Calculated properties

With LDA, we obtain for B2 ScAg(110) in Pm-3m (film thickness 7.3 Å) a density of electronic states g(E) within roughly 0.2 eV on either side of the Fermi level of 1.256 states/eV per atom.
With rVV10, we obtain for a nanosheet of rhombohedral Sc2Se2Te in R-3m (1L) an E_form of -1.40 eV atom⁻¹.